DFT results

Compound; Symmetry; Theory; Result
NaCuZnSnS4; I-4, tetragonal; HSEsol; computed band gap 1.74 eV
CdHg2C3N6; C2/m; r²SCAN; volume 13.9 Å³/atom
Pt2AgAuGa4; Pm, monoclinic; GGA-PBEsol; volume 16.4 Å³/atom
Mg14YSc; P4/mmm; HSE; formation energy -0.02 eV/atom